DFT results

[DFT (r2SCAN)] AlZr6Sn [P-6m2]: average volume per atom = 21.7 Å³ per atom
[hybrid DFT (HSE06)] CsVS2 [C2/c], -3% uniaxial strain along [010]: net spin moment = 0.00 μB per atom
[PET-OMat-S+D3(BJ) (machine-learned potential)] In3GaSe4I4 [P1]: bulk modulus = 16 GPa
[RS-DDH] CaMnF6 [R-3m, rhombohedral], lattice fixed to that of SrMnF6: largest local magnetic moment (spin contribution) = 2.897 μB
[hybrid DFT (HSE06)] Ru2Ni [P-3m1, trigonal], +0.8% (0001) biaxial strain: calculated electronic band gap = 0.00 eV
[TM] GaVO4 [F-43m]: calculated minimum direct band gap = 3.858 eV
[DFT (PBEsol)] AuSn2In [I-4m2, tetragonal], lattice fixed to that of AuAg2In (remark: doubtful): mean Fermi velocity ⟨vF⟩ = 12.80 10⁵ m/s
[DFT (PBEsol)] SbNO [Cc, monoclinic] (remark: without LO-TO splitting): highest-frequency Γ mode without LO–TO splitting = 843 cm^-1
[PET-MAD-S 1.6 (machine-learned potential)] Sn6S3TeSe2 [Cm]: transverse sound velocity vt of the polycrystalline aggregate = 1.687 km s⁻¹, θD from elastic constants = 184.5 K
[DFT (PBEsol)] Ag2TlGaO4 [P-3m1, trigonal]: average volume per atom = 13.8 Å³ per atom
[HISS] Ba3Zn2Sb4 [C2/m, monoclinic]: average volume per atom = 33.5 Å³ per atom
[hybrid DFT (HSE06)] ScPtNiZn [I-4m2, tetragonal]: calculated electronic band gap = 0.00 eV